DFT results

Q: What does r²SCAN give for the 12 O atoms (those within 4 Å of the defect) at an O vacancy (charge +2; the missing O was bonded to 2 In, 1 Ga and 1 Zn; nearest metals In at 2.3 Å, Zn at 2.4 Å, In at 2.4 Å, Ga at 2.7 Å and Zn at 3.2 Å) in amorphous InGaZnO4 generated with a cooling rate of 3 K/ps (remark: not checked against measurements; a learned potential made the glass; without the cell's charged background, about 0.2 eV higher per unit of positive charge)?
A: The mean initial-state O 1s binding-energy shift (relative to the same atoms without the defect) is 0.36 eV.

Task: estimate the r2SCAN+rVV10 result for NH3 adsorbed on α-quartz SiO2(10-10) with 7.6 vicinal silanols per nm² (adsorbed as the whole molecule, 0.76 per square nanometre).
Answer: net Bader charge on the adsorbate 0.10 e and vacuum level shift on adsorption -0.63 eV